compound	symmetry	method	calculated bandgap energy [eV]
triclinic N₂S₄O₂	#2	HSE06	2.87
triclinic C₁₂H₁₂CoN₂O₆V₂	#2	HSE06	3.16
monoclinic Al₃Np(BO₃)₄	#5	HSE06	3.88
rhombohedral Rb₂CeU₃O₁₂	#166	r2SCAN	2.08
monoclinic Ca₃PuN₄	#12	HSE06	0.96
LiAcCd2O4	Cmcm	HSE06	2.74
hexagonal Mg(OH)Cl	#186	HSE06	5.94
triclinic Na(O₂)F₂	#2	HSE06	1.97